DFT results

Formula	Case	Functional	Remark	Ir-O distance (new bond in the first product) [Å]	Ir-O Mayer bond order (new bond in the first product)	Hirshfeld charge on the Ir in the first product [e]
gas-phase oxygen transfer Ir(hfac)(CO)2 + N2O → IrO(hfac)(CO)2 + N2	hfac: hexafluoroacetylacetonate	ωB97X-D3(BJ)	-	1.77	1.70	0.33
protolytic elimination of HF from IrF<sub>6</sub> + H<sub>2</sub>O<sub>2</sub> to form Ir(OOH)F<sub>5</sub> in the gas phase	-	ωB97X-D3(BJ)	spin-contaminated	2.04	0.64	0.70